{"compound": "AlN", "system": "Ca–Ge complex (Ca_Al–Ge_Al), charge +1, spin 1/2, about C1 symmetry, nucleus: N with 3 Al at 1.90 to 1.94 Å and 1 Ca at 2.21 Å, with the most spin", "method": "HSE06 hybrid DFT", "smallest-magnitude principal value of the ¹⁴N hyperfine tensor [MHz]": -12.1, "intermediate-magnitude principal value of the ¹⁴N hyperfine tensor [MHz]": -12.1, "largest-magnitude principal value of the ¹⁴N hyperfine tensor [MHz]": 96.2, "part of the ¹⁴N hyperfine constant a_iso due to core-electron spin polarization [MHz]": -35.9}
{"compound": "h-BN", "system": "C–Si complex (C_B–Si_B), at the measured lattice, charge +1, spin 1/2, about C1 symmetry, nucleus: N with 2 B at 1.41 to 1.44 Å and 1 Si at 1.68 Å, 1.68 Å from the atom with the most spin", "method": "HSE06 hybrid DFT", "smallest-magnitude principal value of the ¹⁴N hyperfine tensor [MHz]": 12.7, "intermediate-magnitude principal value of the ¹⁴N hyperfine tensor [MHz]": 13.1, "largest-magnitude principal value of the ¹⁴N hyperfine tensor [MHz]": 23.8, "part of the ¹⁴N hyperfine constant a_iso due to core-electron spin polarization [MHz]": -3.23}